Formula; Symmetry; Case; Functional; Surface energy [J/m2]
Pt2Al3; P-3m1; (0001) surface; r2SCAN+rVV10; 1.8
HfTi2; No. 191; (30-31) face; r²SCAN; 2.2